Calculated properties

formula, space group, system, observed, functional, result
Cd2BrCl5, C2, -, -, DFT-PBEsol, GH 1.35 GPa; modulus of elasticity (Hill average) 3.33 GPa; highest phonon frequency at q = 0 for the cell used in the calculation 276.8 cm⁻¹; CdBr3–CdCl3 mixing energy (C2 endmembers as reference) -41.92 meV per atom; Poisson's ratio (Voigt–Reuss–Hill average) 0.238; longitudinal wave velocity of the polycrystalline aggregate 1.143 km s⁻¹
Sn2ZnMg3O8, R-3m, -, -, DFT-PBEsol, GH 61.44 GPa; modulus of elasticity (Hill average) 162.7 GPa; elastic stiffness coefficient c11 256.9 GPa; elastic stiffness coefficient c12 111.5 GPa; elastic stiffness coefficient c13 94.13 GPa
Bi2SbAsSe2Te4, Pm, -, -, rVV10, GH 19.60 GPa; modulus of elasticity (Hill average) 49.33 GPa; highest phonon frequency at q = 0 for the cell used in the calculation 168.0 cm⁻¹; BiSbSeTe2–BiAsSeTe2 mixing energy (P2/m endmembers as reference) -0.430 meV per atom; Poisson's ratio (Voigt–Reuss–Hill average) 0.259
YCuBaSe3, P2_1/m, -, -, DFT-PBEsol, GH 28.28 GPa; modulus of elasticity (Hill average) 71.22 GPa; Poisson's ratio (Voigt–Reuss–Hill average) 0.259; longitudinal wave velocity of the polycrystalline aggregate 3.938 km s⁻¹; transverse acoustic velocity vT in polycrystalline form 2.245 km s⁻¹
SbAs3O4F4, P1, -, -, HSE06+D3(BJ), GH 8.99 GPa; modulus of elasticity (Hill average) 21.53 GPa; highest phonon frequency at q = 0 for the cell used in the calculation 819.2 cm⁻¹; Poisson's ratio (Voigt–Reuss–Hill average) 0.197
Rb3LaCl6, C2/m, -, -, SevenNet-0 (machine-learned potential), GH 4.77 GPa; modulus of elasticity (Hill average) 12.98 GPa; Poisson's ratio (Voigt–Reuss–Hill average) 0.359; longitudinal wave velocity of the polycrystalline aggregate 2.870 km s⁻¹; transverse acoustic velocity vT in polycrystalline form 1.346 km s⁻¹; ΘD (elastic) 133.8 K
CdZnBe2Se4, Pm, -, -, DFT-PBEsol, GH 32.61 GPa; modulus of elasticity (Hill average) 84.02 GPa; highest phonon frequency at q = 0 for the cell used in the calculation 530.2 cm⁻¹; BeZnSe2–BeCdSe2 mixing energy (Pmn21 endmembers as reference) 5.911 meV per atom; Poisson's ratio (Voigt–Reuss–Hill average) 0.288; longitudinal wave velocity of the polycrystalline aggregate 4.611 km s⁻¹
Pt2Nb3Mo3, R32, -, -, DFT-PBEsol, GH 97.88 GPa; modulus of elasticity (Hill average) 259.8 GPa; elastic stiffness coefficient c11 379.2 GPa; elastic stiffness coefficient c12 181.5 GPa; elastic stiffness coefficient c13 198.1 GPa; elastic stiffness coefficient c33 342.8 GPa
CdZn7S5Se3, P3m1, -, -, PET-OMat-S+D3(BJ) (machine-learned potential), GH 28.27 GPa; modulus of elasticity (Hill average) 74.47 GPa; elastic stiffness coefficient c11 106.2 GPa; elastic stiffness coefficient c12 51.75 GPa; elastic stiffness coefficient c13 41.31 GPa; elastic stiffness coefficient c33 130.2 GPa
GaIn2Sc3N6, P2/m, -, -, PET-OMAD-S (machine-learned potential), GH 121.2 GPa; modulus of elasticity (Hill average) 300.4 GPa; Poisson's ratio (Voigt–Reuss–Hill average) 0.239; longitudinal wave velocity of the polycrystalline aggregate 7.494 km s⁻¹; transverse acoustic velocity vT in polycrystalline form 4.389 km s⁻¹; ΘD (elastic) 643.9 K
SnHg2GeAs4, I-4, -, -, DFT-PBEsol, GH 26.06 GPa; modulus of elasticity (Hill average) 68.00 GPa; elastic stiffness coefficient c11 81.27 GPa; elastic stiffness coefficient c12 46.66 GPa; elastic stiffness coefficient c13 47.16 GPa; elastic stiffness coefficient c33 78.03 GPa
γ-CuI, F-43m, at 1 GPa, "CuI (sphalerite, F-43m) at ambient pressure: C11 = 45.1 GPa, C12 = 30.7 GPa, C44 = 18.2 GPa", DFT (LDA), GH 18.02 GPa; modulus of elasticity (Hill average) 49.22 GPa; elastic stiffness coefficient c11 74.78 GPa; elastic stiffness coefficient c12 54.16 GPa; elastic stiffness coefficient c44 26.19 GPa
Rh2Mo, Cmcm, -, -, SevenNet-l3i5 (machine-learned potential), GH 69.08 GPa; modulus of elasticity (Hill average) 190.0 GPa; Poisson's ratio (Voigt–Reuss–Hill average) 0.375; longitudinal wave velocity of the polycrystalline aggregate 5.546 km s⁻¹; transverse acoustic velocity vT in polycrystalline form 2.478 km s⁻¹; ΘD (elastic) 338.6 K
AuZnIn, F-43m, -, -, PET-OMAD-S (machine-learned potential), GH 10.37 GPa; modulus of elasticity (Hill average) 29.83 GPa; elastic stiffness coefficient c11 91.34 GPa; elastic stiffness coefficient c12 75.90 GPa; elastic stiffness coefficient c44 12.63 GPa; Poisson's ratio (Voigt–Reuss–Hill average) 0.439
Pd5Pt3, R-3m, -, -, PET-OMAD-S (machine-learned potential), GH 51.78 GPa; modulus of elasticity (Hill average) 144.6 GPa; elastic stiffness coefficient c11 322.0 GPa; elastic stiffness coefficient c12 194.7 GPa; elastic stiffness coefficient c13 180.3 GPa; elastic stiffness coefficient c33 331.1 GPa
Cs2N3I, P4/mbm, -, -, DFT-PBEsol, GH 8.35 GPa; modulus of elasticity (Hill average) 21.10 GPa; elastic stiffness coefficient c11 26.89 GPa; elastic stiffness coefficient c12 10.50 GPa; elastic stiffness coefficient c13 9.01 GPa; elastic stiffness coefficient c33 23.65 GPa
SnCuLa, F-43m, -, -, PET-OMAD-S (machine-learned potential), GH 24.19 GPa; modulus of elasticity (Hill average) 65.20 GPa; elastic stiffness coefficient c11 135.9 GPa; elastic stiffness coefficient c12 39.06 GPa; elastic stiffness coefficient c44 14.59 GPa; Poisson's ratio (Voigt–Reuss–Hill average) 0.348
Cu2Co3Fe, P2/m, -, -, PET-OMat-S (machine-learned potential), GH 58.14 GPa; modulus of elasticity (Hill average) 155.8 GPa; Poisson's ratio (Voigt–Reuss–Hill average) 0.340; longitudinal wave velocity of the polycrystalline aggregate 5.223 km s⁻¹; transverse acoustic velocity vT in polycrystalline form 2.573 km s⁻¹; ΘD (elastic) 382.9 K
CdHgSeTe, I212121, -, -, PET-MAD-S 1.6+D3(BJ) (machine-learned potential), GH 12.42 GPa; modulus of elasticity (Hill average) 34.06 GPa; Poisson's ratio (Voigt–Reuss–Hill average) 0.371; longitudinal wave velocity of the polycrystalline aggregate 2.987 km s⁻¹; transverse acoustic velocity vT in polycrystalline form 1.351 km s⁻¹; ΘD (elastic) 143.3 K
Cs2SrSn2Se4, C2/m, -, -, PET-MAD-S 1.6 (machine-learned potential), GH 9.28 GPa; modulus of elasticity (Hill average) 24.12 GPa; Poisson's ratio (Voigt–Reuss–Hill average) 0.300; longitudinal wave velocity of the polycrystalline aggregate 2.622 km s⁻¹; transverse acoustic velocity vT in polycrystalline form 1.402 km s⁻¹; ΘD (elastic) 141.9 K
AlAgP2Se5S, P1, -, -, SevenNet-0+D3(BJ) (machine-learned potential), GH 9.66 GPa; modulus of elasticity (Hill average) 25.66 GPa; Poisson's ratio (Voigt–Reuss–Hill average) 0.328
Rb2AsOF5, I4mm, -, -, SevenNet-l3i5 (machine-learned potential), GH 6.42 GPa; modulus of elasticity (Hill average) 16.71 GPa; elastic stiffness coefficient c11 22.98 GPa; elastic stiffness coefficient c12 10.20 GPa; elastic stiffness coefficient c13 9.73 GPa; elastic stiffness coefficient c33 20.88 GPa
Sn2Ni5Au, I4/mmm, -, -, DFT-PBEsol, GH 67.98 GPa; modulus of elasticity (Hill average) 181.2 GPa; elastic stiffness coefficient c11 253.7 GPa; elastic stiffness coefficient c12 135.1 GPa; elastic stiffness coefficient c13 155.0 GPa; elastic stiffness coefficient c33 229.6 GPa
AuRhSe2, R-3m, -, -, DFT-PBEsol, GH 25.42 GPa; modulus of elasticity (Hill average) 70.19 GPa; elastic stiffness coefficient c11 116.9 GPa; elastic stiffness coefficient c12 57.93 GPa; elastic stiffness coefficient c13 86.57 GPa; elastic stiffness coefficient c33 279.1 GPa